{"formula": "LuNb on amorphous Al2O3", "xc": "r²SCAN", "remark": "a learned potential made the glass", "vacuum work function of the electrode cleaved from the insulator [eV]": 2.971, "work of separation W_sep without relaxation [J m-2]": 3.786}
{"formula": "interface between crystalline CuIr and amorphous HfO2", "xc": "r²SCAN", "remark": "a learned potential made the glass", "vacuum work function of the electrode cleaved from the insulator [eV]": 5.289, "work of separation W_sep without relaxation [J m-2]": 1.345}
{"formula": "interface between Co3Pt and amorphous HfO2", "xc": "r²SCAN", "remark": "a learned potential made the glass", "vacuum work function of the electrode cleaved from the insulator [eV]": 4.464, "work of separation W_sep without relaxation [J m-2]": 1.918}
{"formula": "interface between crystalline HfC and amorphous ZrO2, interfacial oxygen 4.5 nm⁻²", "xc": "r²SCAN", "remark": "a learned potential made the glass", "vacuum work function of the electrode cleaved from the insulator [eV]": 5.051}